DFT results

compound & symmetry & system & method & remark & result \\
\hline
β-Si3N4 & P63/m & C on N's site next to Mg on Si's site, charge 0, spin 1/2, on the N site with 3 Si at a mean 1.73 Å, about C1 symmetry, nucleus: N with 3 Si at 1.73 to 1.74 Å, 2.75 Å from the atom with the most spin & HSE & - & principal component of A(¹⁴N) with the smallest absolute value 7.01 MHz; ¹⁴N HFC principal value A$_{ii}$ (second largest in magnitude) 7.09 MHz; A(¹⁴N) principal value (largest in magnitude) 15.9 MHz; core spin-polarisation contribution to the ¹⁴N Fermi contact term -2.67 MHz \\
wurtzite Ga$_{0.67}$Sc$_{0.33}$N(0001) film sandwiched between two Ta(110) electrodes under short-circuit boundary conditions & - & 8 cation planes thick, ordered alloy with zigzag chains of the rarer cation, bcc Ta strained to fit the film, single domain, planes counted from the interface that the polarization points away from & r2SCAN+rVV10 & not checked against measurements; the electrode is strained by up to 6.4%; an interface reacted & out-of-plane polar cation–anion displacement δ$_z$ in cation plane 7 0.61 Å; out-of-plane polar cation–anion displacement δ$_z$ in cation plane 8 -0.79 Å \\
magnesium- and zirconium-codoped wurtzite AlN, with 16.7% and 16.7% of cation sites occupied, respectively & - & (0001) layer under equibiaxial strain of -1%, one Al$_{32}$Mg$_8$Zr$_8$N$_{48}$ special quasi-random cell, domain-wall-free polarity inversion through the h-BN-like layered structure & r2SCAN+rVV10 & - & mean anion travel with respect to the cation sublattice 1.158 Å; effective charge of an anion over its travel -2.96 e \\
the aqueous cleavage of the Ge-H bond of Ge(GeH3)(SiH3)2-H (a cluster model of SiGe) by OH⁻ & - & 3 further explicit waters, etchant at 1 mol/L, direct path with no adduct & LC-ωPBE-D3(BJ)/SMD//B3LYP-D4 & this method missed its lab check; the change with temperature is unreliable; ωB97M-V's barriers for Ge and SiGe are far above those from measured etch rates & log10 of the pseudo-first-order Eyring rate constant per bond in s⁻¹ at 80 °C and 1 mol/L etchant -8.9 \\
polar orthorhombic (Pca21) Hf$_{0.5}$Zr$_{0.5}$O$_2$ with Y on 3.12% of the cation sites and P on 3.12% of the cation sites & - & cell relaxed to zero stress, single Hf$_{15}$Zr$_{15}$YPO$_{64}$ SQS, all units switched together through Pbcm, oxygen penetrating the cation planes & DFT-LDA & not checked against measurements & energy barrier to polarisation reversal, ΔE$_b$ 153.2 meV per formula unit; energy of the switched state relative to the initial state, with the dopant sites unchanged 4.9 meV per formula unit; P$_{sp}$ (half the switching charge along c) 73.5 μC/cm2 \\
($\bar{1}$11)-oriented monoclinic HfO$_2$ after surface hydroxylation (2.3 × 10¹⁴ terminal and 2.3 × 10¹⁴ bridging OH groups/cm²) & - & C atom (in C4H12NSi; bonded to 2 H, N and C; one of 2 alike) of the adsorbed product of the step O-H* + SiH2(NEt2)2 → O-SiH2(NEt2)* + HNEt2, surface concentration Γ = 0.76 nm⁻² & PBEsol ΔSCF on r2SCAN+rVV10 geometries & its lab check passed, but had no case like this; the product may have lower forms & C 1s binding energy (referenced to the vacuum level of the adsorbate-free surface, calibrated to one measured line) 290.40 eV \\
diamond (C) & - & point defect Na$_{\mathrm{C}}$, total spin moment of 2 μB in the -1 charge state and 1 μB in the -2 charge state & HISS & the spin is unsure; this method missed its lab check & charge-state transition level (−/2−) referenced to the VBM 4.49 eV; charge-state transition level (−/2−) under the CBM 1.53 eV \\
β-phase Ga$_2$O$_3$ (C2/m) doped on Ga sites to Tl/(Tl + Ga) = 1.67 at.% (6.3×10²⁰ Tl atoms/cm³) & - & neutral dopant in a periodic supercell, site coordinated by 6 O, undoped r2SCAN lattice parameters, C$_s$ site symmetry, without SOC & r²SCAN & the same calculation in HSE06 missed its lab check; another form is close in energy, and other methods may prefer it & computed bandgap shift upon doping, measured between the host-like band edges -0.065 eV \\
Ru(0001), with a quarter layer of O in hcp hollows (2×2) & - & band of the skeletal bend at CH bonded to two C and Pt (mixed with the skeletal bend at C bonded to three C and Pt; the lower in wavenumber of 2 such; one mode per cell) at the reacting site after the step Pt(MeCp)Me3 → Pt(MeCp)Me2* + Me*, 1.0 nm² cell & r2SCAN+rVV10 & the product may have lower forms & contrib. of named motion to band 31 % \\
sapphire (Al$_2$O$_3$) & - & nearest-neighbor Zr$_{\mathrm{Al}}$–Cl$_{\mathrm{O}}$ pair, charge +1, spin 1/2, about C1 symmetry, nucleus: O with 3 Al at 1.83 to 1.95 Å and 1 Zr at 2.09 Å, 2.09 Å from the atom with the most spin & PBEsol on HSE06 geometries & - & a$_{iso}$(¹⁷O) -3.65 MHz; axial component of the ¹⁷O hyperfine tensor, (A∥ − A$_{iso}$)/2 -5.81 MHz; ¹⁷O nuclear quadrupole coupling e²Qq/h -2.45 MHz; N↑ − N↓ in the atom's Voronoi cell 0.062 electrons \\
As_Ga substitutional defect near the HfO$_2$/GaAs(110) interface & - & IF 2, lower (110) GaAs face against HfO$_2$, depth 1.1 Å in GaAs, NN: 3 As, 1 O & HSE & one site in one model; the defect moves or rebonds away from this site & total spin magnetisation in charge state -3 1 Bohr magnetons; shortest bond distance from the As atom, to a neighboring As, charge state -3 2.418 Å; IAO charge on the arsenic atom (q = -3) 0.01 e; largest atomic Hirshfeld spin population, on As, charge state -3 0.45 Bohr magnetons \\
Ga dangling bond (backed by three N) with added SH near the interface of Al2SiO5 on GaN(0001) & - & at a depth of 0.8 Å in GaN, measured from interface 1 between its Ga face (0001) and Al$_2$SiO$_5$ & HSE & one site in one model; the site was built around H, so may be tight; a lower structure may be missing; a nearby site is lower; a lower state of another sort isn't counted; its depth differs with its charge; not checked against measurements & E$_{bind}$ (>0 = bound) relative to free SH•, charge +1 before and after -1.13 eV \\
Zn-substituted GaSb (F-43m, 1.56% Zn occupancy on the Ga site, 2.7×10²⁰ cm⁻³) & - & periodic dopant array, charge state q = 0, cell fixed to the undoped r2SCAN+rVV10 lattice, no SOC & TASK on r2SCAN geometries & the same calculation in HSE06 missed its lab check & energy upshift ΔE of the fundamental absorption edge 0.301 eV; hole optical effective mass 0.295 m_e; bare free-carrier plasmon energy 1.13 eV \\
an N vacancy with added F near the interface of Si3N4 on the polar faces of GaN & - & 1.5 Å into the amorphous Si3N4 from interface 1, the Ga face, (0001), of GaN against Si3N4 & HSE & one site in one model; the defect moves or rebonds away from this site; not checked against measurements & energy required to remove the F atom to a free neutral atom at fixed defect charge +1 4.17 eV; energy required to remove the F atom to a free neutral atom at fixed defect charge 0 5.74 eV; binding energy with respect to free atomic fluorine (positive if favorable) for a Fermi level at the GaN valence band edge 6.24 eV; F binding energy E$_b$ (free-atom reference, positive if bound, E$_F$ at GaN midgap) 4.77 eV; F removal energy referenced to the free atom at E$_F$ = E$_v$ + E$_g$ of GaN (positive if bound) 4.56 eV \\
Al$_7$BN$_8$ & Cm, #8 & point defect Er$_{\mathrm{Al}}$, ordered alloy, Wyckoff position 4b, coordinated by 4 N at an average distance of 1.90 Å & r2SCAN with HSE06 band edges & the carriers may be the host's own; the host's gap may be too narrow; 4f levels left out & charge-state transition level (2+/0) referenced to the VBM 1.08 eV; charge-state transition level (2+/0) under the CBM 4.00 eV \\
gaseous Sc(OAc)3 & - & name: tris(acetato)scandium & PBE0-D3(BJ)//ωB97X-D3(BJ) & not checked against measurements; the ion is at best metastable & electron affinity E(optimized neutral) − E(optimized anion) -0.18 eV; vertical detachment energy of the anion 1.55 eV \\
the reaction Si3H8* → SiH3SiHSiH3* + H* on Si-terminated tetragonal MoSi2(112) precovered with 2.4 (CH3)3CN per nm² & - & 1.65 nm² cell & RPBE//rev-vdW-DF2 & the barrier may be too low, as DFT didn't follow the whole path & apparent activation energy relative to the gas-phase reactant 1.41 eV \\
bare (110)-oriented tantalum surface & - & S atom (in FS; bonded to F, and to 4 Ta of the surface) of reacted SF6 (split into FS (on Ta) and 5 × F (on Ta)), surface concentration Γ = 0.81 nm⁻² & r2SCAN ΔSCF on r2SCAN+rVV10 geometries & not checked against measurements; other products may be lower & XPS chemical shift of S 2p3/2 vs. S bonded to 6 F in SF$_6$(g) (adsorbate-free surface work function added) -12.02 eV; S 2p3/2 binding-energy shift excluding final-state relaxation, with the pre-adsorption surface work function added (reference: S bonded to 6 F in gas-phase SF$_6$) -7.67 eV; final-state (FS) term of the S 2p3/2 CLS (ref. S bound to 6 F in SF$_6$ gas, adsorbate-free surface WF added) -4.35 eV \\
gas-phase dissociative electron attachment e⁻ + Ni(allyl)(hfac) → Ni(hfac) + allyl⁻ & - & hfac: hexafluoroacetylacetonato & ωB97M-V//ωB97X-D3(BJ) & not checked against measurements & thermodynamic energy threshold E$_{thr}$ at 0 K 1.94 eV \\
a-In–Ga–Zn–O with cation ratio In:Ga:Zn = 1:4:1 & - & Ga atom (bonded to 5 O; 3.16 Å from the defect) at interstitial H (charge -1; as H on metal; nearest metals Ga at 1.6 Å, Zn at 2.4 Å, Ga at 2.8 Å, Zn at 2.9 Å and Ga at 3.0 Å) & LAK on r2SCAN geometries & such values missed their lab check; a learned potential made the glass; usually not the lowest form at this charge & nuclear quadrupole coupling constant C_Q of ⁷¹Ga -19.0 MHz \\
SiH$_2$Cl$_2$* → SiH$_2$Cl* + Cl* over RuSi(110) in the CsCl structure type, Ru/Si-terminated, carrying 3.1 PF$_3$/nm² & - & lateral cell area: 0.97 nm² & optB88-vdW//rev-vdW-DF2 & the same calculation in rev-vdW-DF2 missed its lab check on clean surfaces' barriers; it may split as it lands; the barrier may be too high, as the path starts above the reactants' lowest state & E$_a$ from the adsorbed reactant 0.72 eV \\
Ge–Ge bond rupture on HF$_2$⁻ attack in aqueous medium (germanium represented by the cluster Ge(GeH$_3$)(OH)$_2$–GeH$_3$) & - & 2 additional explicit water molecules, 1 M etchant, direct pathway without adduct formation & PBE0-D3(BJ)/SMD//B3LYP-D4 & this method missed its lab check; the change with temperature is unreliable; ωB97M-V's barriers for Ge and SiGe are far above those from measured etch rates & log10 of the pseudo-first-order Eyring rate constant per bond in s⁻¹ at 80 °C and 1 mol/L etchant -6.3 \\
reaction H$_2$* → 2 H* on Al/Ir-terminated IrAl(110) precovered with 2.9 N(CH$_3$)$_2$ per nm² & - & lateral cell area: 1.02 nm² & r2SCAN+rVV10//rev-vdW-DF2 & the same calculation in rev-vdW-DF2 missed its lab check on clean surfaces' barriers; the saddle is mainly another motion than the bond's breaking; the clean surface's value is doubtful & E$_{TS}$(covered) − E$_{TS}$(clean), both relative to the gas phase 0.09 eV \\
OH adsorbate on As–S-paired GaAs(100)-(2×2) & - & not dissociated, surface concentration 0.78E14 cm-2 & r2SCAN+rVV10 & a self-trapped state could be lower; the gap nearly closes, so it's sensitive to the cell and method; a bond of the surface opens & net Bader charge of the adsorbate -0.60 e; adsorption-induced vacuum level shift 0.15 eV; adsorbate spin magnetic moment from Hirshfeld partitioning (absolute value) 0.00 Bohr magnetons \\
the reaction Ru(C2H4)Cl(CO)3* → RuCl(CO)3* + C2H4* on Al/Ru-terminated RuAl(110) & - & - & harmonic transition-state theory on rev-vdW-DF2 & this method missed its lab check on barriers; no saddle was found on the path & log10 of the site-normalized backward rate constant in s⁻¹ at unit coverages, 300 °C 4.0 \\
beta-Ga2O3 & C2/m & Al on Ga's site next to In on Ga's site, charge 0, on the Ga site with 6 O at 1.94 to 2.07 Å & r²SCAN & - & atoms-in-molecules (AIM) charge of one gallium atom 4.6 Å from the defect's center 2.00 e \\
selenium at the coincidence-lattice interface between the (111) face of Cu and the (0001) face of Ru & - & Γ = 1/0.72 atoms/nm², 13:12 interface supercell, twisted by 16.1°, Ru lattice strained -2.7% and -2.7% & RPBE & not checked against measurements; an idealized interface, with no sites tried inside the Ru & energy change on moving the solute from a substitutional site in bulk Cu to the most stable segregation site -0.42 eV \\
the reaction 31/5 Ti5Si3(s) + Si3H8(g) → 27/5 Ti5Si4(s) + 4 TiH2(s) & - & - & RPBE//rev-vdW-DF2 & not checked against measurements & electronic energy of reaction -4.92 eV; Gibbs free energy of reaction at 200 °C and 1 bar partial pressure of each gas -3.16 eV; Gibbs free energy of reaction at 300 °C and 1 bar partial pressure of each gas -2.82 eV; Gibbs free energy of reaction at 400 °C and 1 bar partial pressure of each gas -2.47 eV \\
H$_2$O* decomposition to OH* + H* over Mo(110) in the presence of coadsorbed ethylcyclopentadienyl (EtCp) at 2.3 nm⁻² & - & lateral cell area: 1.75 nm² & rev-vdW-DF2 & this method missed its lab check on clean surfaces' barriers; any barrier to entering the layer is left out & apparent activation energy relative to the gas-phase reactant -0.09 eV \\
Al(N(CH3)2)Br2 adsorbed on Al-terminated D023-ZrAl3(110) & - & - & detailed balance with unit sticking on RPBE//rev-vdW-DF2 & the same calculation in rev-vdW-DF2 missed its lab check on binding energies & log₁₀ of the desorption rate coefficient in s⁻¹ at 200 °C 3.0; log₁₀ of the desorption rate coefficient in s⁻¹ at 300 °C 5.7; log₁₀ of the desorption rate coefficient in s⁻¹ at 400 °C 7.5 \\
cubic Y2O3 & Ia-3 & Sc on Y's site, charge +1, spin 1/2, on the Y site with 6 O at a mean 2.28 Å, about C1 symmetry & r2SCAN on HSE06 geometries & - & summed spin population Σρ(O) 1.04 electrons; summed spin population Σρ(Sc) -0.01 electrons; summed spin population Σρ(Y) -0.03 electrons \\
gas-phase oxygen transfer Ir(Me-amd)(CO) + N2O → IrO(Me-amd)(CO) + N2 & - & Me-amd: N,N'-dimethylacetamidinate & r2SCAN-D4//ωB97X-D3(BJ) & the same calculation in ωB97M-V missed its lab check on transition metals' reaction enthalpies; strong spin-orbit coupling is left out & ΔH$_r$(T = 298 K) -214.5 kJ/mol \\